DFT results

Nb2Co (#140) (+1.5% biaxial strain parallel to (110)) was studied in DFT (PBEsol), where its DOS near E_F (about ±0.2 eV) equals 0.900 states/eV per atom, its energy difference ΔE with respect to the unstrained lattice equals 5.082 meV atom⁻¹ and its average of the two in-plane principal stresses (tension taken as positive) equals 3.556 GPa.
Within DFT (PBEsol), Ga4AlBN6 (#146) (under uniaxial strain of +1% in the [0001] direction) is found to have an energy difference ΔE with respect to the unstrained lattice of 1.154 meV atom⁻¹ and a σ_uniaxial (tensile > 0) of 3.649 GPa.
Within SevenNet-0 (machine-learned potential), Ca2Pd4SiGeP2 (#38) is found to have a bulk modulus of 96 GPa.
Rb3AuI2 (Immm) was studied in DFT (PBEsol) (remark: without LO-TO splitting), where its highest optical phonon frequency at Γ equals 85 cm^-1.
Within r2SCAN meta-GGA, CaMgAu2Sn (#119) (keeping the SrMgAu2Sn lattice) (remark: without LO-TO splitting) is found to have a highest optical phonon frequency at Γ of 219 cm^-1.
ZnCd2C3N6 (#12) (-1% biaxial strain parallel to (010)) was studied in optB88-vdW, where its energy difference ΔE with respect to the unstrained lattice equals 1.690 meV atom⁻¹ and its average of the two in-plane principal stresses (tension taken as positive) equals -2.145 GPa.
Within r2SCAN meta-GGA, ordered Ta0.5Nb0.5P (#25) (-0.75% biaxial strain parallel to (010)) is found to have a lowest zone-centre optic mode frequency (negative when imaginary) of 83.51 cm^-1.
Mn2Ge (#139) was studied in r2SCAN meta-GGA (remark: doubtful), where its mean atomic volume equals 15.3 Å³ per atom.
RbNa2CuSe2 (I4mm) was studied in HSE06 hybrid DFT, where its E_onset (α = 10 μm⁻¹) equals 4.109 eV, its optical reflectance for 589 nm light equals 10.87 %, its optical constant n at 589 nm equals 1.984, its k at 589 nm equals 0.000, its optical constant n at 193 nm equals 1.516 and its k at 193 nm equals 1.297.
Within r2SCAN meta-GGA, CsRbO2Cl (#8) is found to have an a-axis lattice constant of 7.726 Å, a b of 4.910 Å, a c of 8.074 Å, a calculated density of 3.233 g cm⁻³, an average nearest-neighbor distance of 2.396 Å and an average distance between Rb and its 7 nearest neighbours of 3.103 Å.
Within HSE06 hybrid DFT, Cu2B2S3Se (#5) (+2% (001) biaxial strain, out-of-plane dimension fixed) is found to have a calculated VBM–CBM gap of 2.67 eV.
Within vdW-DF-cx, TiZr3SSe7 (#156) is found to have a DOS near E_F (about ±0.4 eV) of 0.220 states/eV per atom.
Al4PAs2Sb (#160) (under uniaxial strain of +3% in the [0001] direction) was studied in AM05, where its calculated direct gap E_g,dir equals 0.479 eV.
Within r²SCAN+D3(BJ), SnSeS (#10) is found to have a calculated density of 5.149 g cm⁻³, an average nearest-neighbor distance of 2.622 Å, an a-axis lattice constant of 6.117 Å, a b of 3.744 Å, a c of 6.471 Å and a conventional-cell β of 90.74 °.
LaZrSi (#129) was studied in optB86b-vdW, where its DOS near E_F (about ±0.2 eV) equals 1.288 states/eV per atom.
Within r2SCAN meta-GGA, In2P2S2Te3Se3 (#1) is found to have a mean shortest distance from Te to any other atom of 2.465 Å.